First-principles data

Compound	Case	Theory	Remark	⁷¹Ga quadrupole coupling constant (C_Q) [MHz]
low-density amorphous InGaZnO4 (4.75 g/cm³)	Ga atom (bonded to 4 O; 3.73 Å from the defect) at an O vacancy holding one H (charge -1; as H on metal; the missing O was bonded to 2 In, 1 Ga and 1 Zn; nearest metals Ga at 1.7 Å, Zn at 2.6 Å, In at 2.6 Å, In at 3.0 Å and Zn at 3.4 Å)	HSE06 on r2SCAN geometries	such values missed their lab check; a learned potential made the glass; it may ionize in a larger cell; metals trap two of the electrons, and in HSE06 such forms are almost never as stable as charge +1; includes a lasting rearrangement of the glass	-26.7